With r2SCAN+U, we obtain for trigonal CuSbTeO6 in No. 163 a net magnetization of 0.00 μB per atom.
Calculations on cubic Cs2KCrCl6 in No. 225 with r2SCAN+U+rVV10 yield a net magnetization of 0.00 μB per atom.
Calculations on monoclinic BiPd2F8 in No. 12 with r2SCAN+rVV10 yield a net magnetization of 0.00 μB per atom.
With r2SCAN, we obtain for Y11Co4In9 in Cmmm a net magnetization of 0.15 μB per atom.
With r2SCAN, we obtain for LuCr4Al8 in I4/mmm a net magnetization of 0.00 μB per atom.
Calculations on orthorhombic FeSbTe in No. 31 with r2SCAN yield a net magnetization of 0.00 μB per atom.
With r2SCAN+rVV10, we obtain for K2CeCuCl8 in P-1 a net magnetization of 0.00 μB per atom.
With r2SCAN+U, we obtain for monoclinic NaCu2MnCl6 in No. 15 a net magnetization of 0.40 μB per atom.
With r2SCAN+U, we obtain for perovskite KNiF3 in No. 221 a net magnetization of 0.00 μB per atom.
With r2SCAN+U, we obtain for monoclinic Pu2F5 in No. 15 a net magnetization of 0.00 μB per atom.
Calculations on tetragonal TiTa3Fe4 in No. 123 with r2SCAN yield a net magnetization of 0.38 μB per atom.
With r2SCAN+U, we obtain for tetragonal NiAsO4 in No. 109 a net magnetization of 0.17 μB per atom.